DFT results

compound; symmetry; functional; remark; hole mass (harmonic mean over directions) [m_e]
SnGe2SiO8; P2; r2SCAN; doubtful; 2.061